First-principles data

compound & experimental value & functional & remark & result \\
\hline
orthorhombic Ag$_{2}$SiO$_{3}$(001)/tetragonal AgYTe$_{2}$(100) interface & - & r2SCAN+rVV10 with HSE06 band edges & - & valence-band edge of the film above that of the substrate -0.25 eV; conduction-band edge of the film above that of the substrate 0.33 eV \\
monoclinic Zn$_{2}$V$_{2}$O$_{7}$(110)/cubic Na$_{2}$Se(111) interface & - & r2SCAN+rVV10 with HSE06 band edges & - & valence-band edge of the film above that of the substrate -2.60 eV; conduction-band edge of the film above that of the substrate -2.09 eV \\
orthorhombic AlInN$_{2}$(010) [wurtzite (10-10)]/zircon-type TaBO$_{4}$(100) interface & - & r2SCAN+rVV10 with HSE06 band edges & - & valence-band edge of the film above that of the substrate 1.78 eV; conduction-band edge of the film above that of the substrate -1.00 eV \\
P-4m2 Si3Ge(112) [diamond structure (110)] on P-4m2 AlGaAs2(112) [zincblende (110)] & - & r2SCAN+rVV10 with HSE06 band edges & not checked against measurements & valence-band edge of the film above that of the substrate 0.33 eV; conduction-band edge of the film above that of the substrate -0.59 eV \\
tetragonal CdGeAs$_{2}$(110)/tetragonal AgAlSe$_{2}$(110) interface, coincidence cell 3 & - & r2SCAN+rVV10 with dielectric-dependent hybrid r2SCAN band edges & this method missed its lab check & valence-band edge of the film above that of the substrate 1.29 eV; conduction-band edge of the film above that of the substrate -1.03 eV \\
orthorhombic Y$_{3}$TaO$_{7}$(100)/cubic ScNiSb(110) interface & - & r2SCAN+rVV10 with HSE06 band edges & - & valence-band edge of the film above that of the substrate -3.85 eV; conduction-band edge of the film above that of the substrate 0.86 eV \\
orthorhombic Bi$_{2}$S$_{3}$(100)/perovskite GdGaO$_{3}$(001) interface & - & r2SCAN+rVV10 with HSE06 band edges & 4f levels left out & valence-band edge of the film above that of the substrate 1.37 eV \\
F-43m CdSe(110) on F-43m CuI(110) & - & DFT-HSE06 & not checked against measurements & valence-band edge of the film above that of the substrate -0.80 eV; conduction-band edge of the film above that of the substrate -1.96 eV \\
cubic ZnSe(110)/tetragonal ZnSiAs$_{2}$(110) interface & - & r2SCAN+rVV10 with dielectric-dependent hybrid r2SCAN band edges & not checked against measurements & valence-band edge of the film above that of the substrate -1.09 eV; conduction-band edge of the film above that of the substrate -0.11 eV \\
orthorhombic Bi$_{2}$TeO$_{5}$(100)/cubic Rb$_{2}$Se(110) interface & - & r2SCAN+rVV10 with HSE06 band edges & - & valence-band edge of the film above that of the substrate -1.20 eV; conduction-band edge of the film above that of the substrate -0.74 eV \\
rock-salt LiH(100)/trigonal SrGeTeO$_{6}$(11$\bar{2}$0) interface & - & r2SCAN+rVV10 with HSE06 band edges & - & valence-band edge of the film above that of the substrate 3.40 eV; conduction-band edge of the film above that of the substrate 2.12 eV \\
I-42d MgSiAs2(001) on I-42d CdGeAs2(100), fit 3 & - & r2SCAN+rVV10 with HSE06 band edges & not checked against measurements & valence-band edge of the film above that of the substrate -0.44 eV; conduction-band edge of the film above that of the substrate 0.86 eV \\
Pca21 ZrO2(100) on R-3c Ga2O3(01-12) & the interface of ZrO2 with Ga2O3: valence band offset = 0.3 eV (ZrO2's edge is the higher, single crystal, ZrO2 by ALD, XPS Kraut method), conduction band offset = 1.2 eV (ZrO2's edge is the higher, single crystal, ZrO2 by ALD, XPS Kraut method) & r2SCAN+rVV10 with HSE06 band edges & - & valence-band edge of the film above that of the substrate -0.41 eV; conduction-band edge of the film above that of the substrate 0.45 eV \\
cubic CsF(100)/cubic PbSe(100) interface & - & r2SCAN+rVV10 with HSE06 band edges & - & valence-band edge of the film above that of the substrate -4.03 eV \\
rhombohedral Ba$_{3}$As$_{2}$O$_{8}$(0001)/cubic MgRh$_{2}$O$_{4}$(111) interface & - & r2SCAN+rVV10 with HSE06 band edges & - & valence-band edge of the film above that of the substrate -2.29 eV; conduction-band edge of the film above that of the substrate 0.86 eV \\
post-perovskite CaPtO$_{3}$(110)/cubic CdSe(110) interface & - & r2SCAN+rVV10 with HSE06 band edges & - & valence-band edge of the film above that of the substrate 0.31 eV; conduction-band edge of the film above that of the substrate 2.03 eV \\